Calculated properties

## ordered AlP$_{0.5}$Sb$_{0.5}$ (11$\bar{2}$0) surface (R3m), film thickness 6.2 Å
PET-OMAD-S+D3(BJ) (machine-learned potential) results
surface energy: 0.95 J/m2

## Hf$_{2}$TiCN$_{2}$ (P$\bar{3}$m1), neutral hafnium monovacancy (V$_{\mathrm{Hf}}$), cell size N$_{atoms}$ = 24
DFT-PBE results
mean outward shift of the defect site's first shell of neighbours: 0.089 Å
largest shift of a host atom: 0.125 Å

## In3PAsSb (Imm2), (010) surface, 8.9 Å film
PBE+D3(BJ) results
ionization energy: 4.68 eV

## ordered In$_{0.25}$Ga$_{0.75}$P (Cm)
DFT-PBEsol results
calculated band gap: 0.88 eV